Computed values

- V₅Ga₂Si (space group Fmmm), neutral missing Si atom, 32-atom supercell, referenced to the pure elements: r²SCAN formation enthalpy 4.7 eV